Computed values

Task: estimate the r²SCAN result for MoCoPt6 (P4/mmm) (remark: not the ground state).
Answer: calculated band-gap energy 0.0 eV